SrNb2O6 (P21/c), O vacancy, site 4e at 0.25 0.14 0.37 by r2SCAN with HSE06 band edges (remark: further charges may be stable) → (+2/+1) double donor level below the conduction band 0.32 eV
tetragonal Ti3VMn2 (No. 123) by DFT (r2SCAN) → volume per atom 15.1 Å³ per atom
YMg3Ga2 (Immm) by DFT (r2SCAN) → interstitial electron count per f.u. 0.07
monoclinic ordered Mg0.5Cd0.5O (No. 8) by DFT (r2SCAN) → rms displacement of O along the a axis at 298 K 0.094 Å, rms displacement of O along the b axis at 298 K 0.093 Å, root-mean-square displacement of oxygen along the c axis at 298 K 0.092 Å
Ba3Te2Se (P-3m1) by HSE06 + SOC → intrinsic thermopower at 900 K -522 uV/K
monoclinic ordered La2In0.5Ga0.5 (No. 12) by DFT (r2SCAN) → electric field gradient Vzz at Ga 4.95 ×10²¹ V/m², asymmetry parameter of the electric field gradient at Ga 0.58
Fe4Co8Ga3Si (R-3m) by r2SCAN + SOC → Si orbital magnetic moment (spin quantization axis along c) -0.002 Bohr magnetons, orbital magnetic moment of silicon with spins along the a axis -0.003 Bohr magnetons
HgGeSe (C2/m), holes by r2SCAN + SOC (remark: The undoped crystal's own electrons and holes change the coefficient by 10 μV/K or more up to 10²⁰ per cm³ at 300 K, up to 10²⁰ at 600 K and up to 10²⁰ at 900 K, and the second set's often at heavier doping and lower temperature too. Those values, of which some even have their sign reversed, hang on the overlap, and on giving electrons and holes the same relaxation time. r2SCAN can close a real gap. HSE06 gives these bands no gap) → Seebeck coefficient at 300 K and a carrier concentration of 1e+21 cm⁻³ 8 uV/K